{"compound": "Ti2TaSr3O9", "space_group": "P-3m1, no. 164", "system": "neutral Sr-site vacancy (site 2 of 2), pure-element reservoirs, 30-atom supercell", "method": "SevenNet-0 (machine-learned potential)", "ΔEf [eV]": 3.17}
{"compound": "MnC6N6H8O2", "space_group": "C2/m", "system": "neutral H vacancy (site 3 of 3), 46-atom cell, from the pure elements", "method": "r2SCAN", "remark": "doubtful: it includes the strain energy of another functional's geometry", "ΔEf [eV]": 2.01}
{"compound": "Sn3InTi12", "space_group": "Pmmm, no. 47", "system": "neutral Ti-site vacancy (site 4 of 5), pure-element reservoirs, 32-atom supercell", "method": "r2SCAN", "ΔEf [eV]": 1.76}
{"compound": "AgNbTaS4", "system": "neutral Ag antisite on the Nb site in a sheet, pure-element reservoirs, 28-atom supercell", "method": "r2SCAN+SOC", "ΔEf [eV]": 4.74}
{"compound": "Cu3Pt5", "space_group": "R-3m, no. 166", "system": "neutral Pt-site vacancy (site 2 of 3), Cu-rich limit, 32-atom supercell", "method": "r2SCAN", "ΔEf [eV]": 1.21}
{"compound": "Al3Ga3PSb5", "space_group": "Pmm2, no. 25", "system": "neutral Sb-site vacancy (site 3 of 5), pure-element reservoirs, 24-atom supercell", "method": "r2SCAN", "ΔEf [eV]": 3.11}
{"compound": "Nb6TaHf", "space_group": "Amm2, no. 38", "system": "neutral Ta antisite on the Nb site (site 2 of 4), pure-element reservoirs, 32-atom supercell", "method": "r2SCAN", "ΔEf [eV]": 0.04}
{"compound": "Sn4S6SeTe", "space_group": "P3m1, no. 156", "system": "neutral S-site vacancy (site 5 of 6), pure-element reservoirs, 36-atom supercell", "method": "mBEEF", "remark": "doubtful: it includes the strain energy of another functional's geometry", "ΔEf [eV]": 1.38}